Simulation summary

Formula; Symmetry; Case; Functional; Remark; Theoretical band gap [eV]
Ga2RuSc6(10-10) surface; No. 189; 6.6 Å film; HSE12; -; 0.00
Pb4SnSe2Te3; Cm; -; PBEsol; -; 0.26
SrIn2I4; C2/m; -; HSE06; -; 3.13
V3C(010) surface; No. 63; 12.6 Å film; HSE06; -; 0.00
MoKPO5Cl; No. 129; -; HSE06; -; 2.55
Ca3S5O; No. 44; -; HSE06; -; 1.97
CdZnSiF8; No. 8; -; PBEsol+D3; -; 3.86
Zr3Se4Te2; No. 12; 2D slab, 1 layer; r²SCAN; -; 0.22
Al2Ga3NP4; -; (010)-cut slab, about 8 Å thick (on the ordered crystal's own axes), with Sb for the outermost P; HSE06; -; 1.62
CoPt3; -; (111) film, about 11 Å thick, with Fe for the outermost Co; HSE03; -; 0.00
Zn4P2Sb3As3; P1; -; HSE06; doubtful; 0.37
ordered RbAl0.75In0.25BiH; No. 156; -; GW (G₀W₀@r2SCAN); -; 1.14